DFT results

According to LAK on r2SCAN geometries, an O atom (bonded to 1 In, 1 Ga and 2 Zn; 3.46 Å from the defect) at an O vacancy holding one H (charge -1; as H on metal; the missing O was bonded to 1 In, 1 Ga and 1 Zn; nearest metals Zn at 1.5 Å, Ga at 1.9 Å, In at 2.2 Å, Zn at 2.7 Å and In at 3.1 Å) in reduced-density amorphous InGaZnO4 (ρ = 5.24 g cm⁻³) (remark: such values missed their lab check; a learned potential made the glass; metals trap two of the electrons, and in HSE06 such forms are almost never as stable as charge +1) has a ¹⁷O quadrupole coupling constant (C_Q) of 2.69 MHz. According to r2SCAN, an O atom (bonded to 1 In and 3 Zn; 2.62 Å from the defect) at an O vacancy (charge +2; the missing O was bonded to 2 In and 2 Zn; nearest metals In at 2.1 Å, Zn at 2.6 Å, Zn at 2.6 Å, In at 2.7 Å and Zn at 3.2 Å) in amorphous In-Zn mixed oxide with a molar In-to-Zn ratio of 1:3 (remark: such values missed their lab check; a learned potential made the glass; includes a lasting rearrangement of the glass) has a ¹⁷O quadrupole coupling constant (C_Q) of 2.61 MHz and a η (EFG) of 0.12.